First-principles data

W₂Nb (Cmcm, No. 63) by rMS-RPBEl → average DOS within approximately ±0.2 eV of the Fermi level 0.413 states/eV per atom
HfNi2Ga (Fm-3m) by r²SCAN → average DOS within approximately ±0.2 eV of the Fermi level 0.661 states/eV per atom, average Fermi velocity 3.779 10⁵ m/s
Ti₃S₂Se₄ (P3m1, No. 156), +1% biaxial strain in the (0001) plane by r²SCAN → average DOS within approximately ±0.2 eV of the Fermi level 0.187 states/eV per atom
NiTiAl2 (P3m1) by rSCAN → average DOS within approximately ±0.2 eV of the Fermi level 0.652 states/eV per atom, average Fermi velocity 2.495 10⁵ m/s
Sc₃CoIn₂ (P4/mmm, No. 123), +1.2% biaxial strain in the (110) plane by GGA-PBEsol → average DOS within approximately ±0.2 eV of the Fermi level 0.554 states/eV per atom, max. atomic spin moment ms 0.837 μB, E(ε) − E(0) 2.845 meV per atom, direction-averaged in-plane stress σip (positive for tension) 1.798 GPa
AgInSn₂ (P4/mmm, No. 123), +2.25% shear strain between [100] and [001] by HISS → average DOS within approximately ±0.2 eV of the Fermi level 0.329 states/eV per atom, average Fermi velocity 10.78 10⁵ m/s, E(ε) − E(0) 0.355 meV per atom, σ_shear 0.259 GPa
Rh₂CuNi₃ (Cmmm, No. 65) by GGA-PBEsol → average DOS within approximately ±0.2 eV of the Fermi level 1.707 states/eV per atom, spin polarisation of the electronic states near the Fermi level -23.25 %, max. atomic spin moment ms 0.333 μB
La₂Cu₂In (Immm, No. 71) by HSE12s → average DOS within approximately ±0.2 eV of the Fermi level 0.641 states/eV per atom
delta′-niobium mononitride by GGA-PBEsol → average DOS within approximately ±0.2 eV of the Fermi level 0.206 states/eV per atom, average Fermi velocity 4.706 10⁵ m/s
HfTaSi (P4/nmm, No. 129) by PBEsol+SOC → average DOS within approximately ±0.2 eV of the Fermi level 0.412 states/eV per atom
Gd₃RhZn₂ (P4/mmm, No. 123) by GGA-PBEsol → average DOS within approximately ±0.2 eV of the Fermi level 0.744 states/eV per atom, spin polarisation of the electronic states near the Fermi level -6.45 %, Hill-averaged shear modulus GH 30.48 GPa, isotropic Young's modulus in the Voigt–Reuss–Hill (VRH) scheme 80.49 GPa, elastic constant C11 115.1 GPa, elastic constant C12 59.19 GPa
MnCuZn6 (P4/mmm), -2% biaxial strain in the (001) plane by r²SCAN → average DOS within approximately ±0.2 eV of the Fermi level 0.292 states/eV per atom, spin polarisation of the electronic states near the Fermi level -29.46 %, max. atomic spin moment ms 3.682 μB, E(ε) − E(0) 0.221 meV per atom, direction-averaged in-plane stress σip (positive for tension) 0.411 GPa